Within r2SCAN with the gap of HSE06, with independent particles, Ga1 Mg3 N3 (R3m, No. 160) is found to have a film extinction coefficient at 193 nm of 1.08 and a 193 nm refractive index (RI) of the film of 2.42.
As4 Hg3 O8 (P2₁/c, No. 14) was studied in r2SCAN+rVV10 with the gap of HSE06, with independent particles, where its film extinction coefficient at 193 nm equals 1.10 and its 193 nm refractive index (RI) of the film equals 2.19.
pyrochlore gadolinium zirconate was studied in r2SCAN with the gap of HSE06, with independent particles, where its film extinction coefficient at 193 nm equals 0.40 and its 193 nm refractive index (RI) of the film equals 2.84.
Within r2SCAN with the gap of HSE06, with independent particles, N4 Sn1 Ti1 Zn2 (Pmn2₁, No. 31) is found to have a film extinction coefficient at 193 nm of 1.99 and a 193 nm refractive index (RI) of the film of 2.59.
Within r2SCAN+rVV10, with independent particles, In2 Ir1 Pd1 (Fm3̄m, No. 225) is found to have a film extinction coefficient at 193 nm of 2.11, a 193 nm refractive index (RI) of the film of 2.30 and a film thickness required to reach an optical density of 3 at 193 nm of 49 nm.
Within r2SCAN with the gap of HSE06, with independent particles, RbBaYSe3 (C2/m) is found to have a film extinction coefficient at 193 nm of 1.44 and a 193 nm refractive index (RI) of the film of 2.23.
O8 Sb3 Ta1 (P1̄, No. 2) was studied in r2SCAN+rVV10 with the gap of HSE06, with independent particles, where its film extinction coefficient at 193 nm equals 1.28 and its 193 nm refractive index (RI) of the film equals 2.64.
Gd1 Na1 Nb1 O7 Ta1 (Imma, No. 74) was studied in r2SCAN with the gap of HSE06, with independent particles, where its film extinction coefficient at 193 nm equals 1.52 and its 193 nm refractive index (RI) of the film equals 2.19.
Within r2SCAN, with independent particles, Ga3 La2 O10 Pd11 Th4 (Cmce, No. 64) is found to have a film extinction coefficient at 193 nm of 1.04 and a 193 nm refractive index (RI) of the film of 2.12.
Within r2SCAN with the gap of HSE06, with independent particles, Ga1 Nb1 O12 Sb1 Sc1 Ti2 (Cm, No. 8) is found to have a film extinction coefficient at 193 nm of 1.23 and a 193 nm refractive index (RI) of the film of 2.21.
Cd1 Mn4 S8 Zn3 (P4̄, No. 81) was studied in r2SCAN with the gap of HSE06, with independent particles, where its film extinction coefficient at 193 nm equals 1.18 and its 193 nm refractive index (RI) of the film equals 2.25.
B2 Ni2 Ta1 W1 (Pmn2₁, No. 31) was studied in r2SCAN, with independent particles, where its film extinction coefficient at 193 nm equals 2.29, its 193 nm refractive index (RI) of the film equals 2.06 and its film thickness required to reach an optical density of 3 at 193 nm equals 46 nm.
Within r2SCAN, with independent particles, Hf2CN (R-3m) is found to have a film extinction coefficient at 193 nm of 1.76 and a 193 nm refractive index (RI) of the film of 2.54.
Within r2SCAN with the gap of HSE06, with independent particles, Y2Ti2O7 (P21) is found to have a film extinction coefficient at 193 nm of 1.24 and a 193 nm refractive index (RI) of the film of 2.39.
Hf2 Pt3 Ti1 Zn3 (Pnma, No. 62) was studied in r2SCAN, with independent particles, where its film extinction coefficient at 193 nm equals 2.16, its 193 nm refractive index (RI) of the film equals 1.63 and its film thickness required to reach an optical density of 3 at 193 nm equals 50 nm.
Within r2SCAN, with independent particles, Mn1 Ru1 Sn1 (F4̄3m, No. 216) is found to have a film extinction coefficient at 193 nm of 1.48, a 193 nm refractive index (RI) of the film of 1.46 and a film thickness required to reach an optical density of 3 at 193 nm of 74 nm.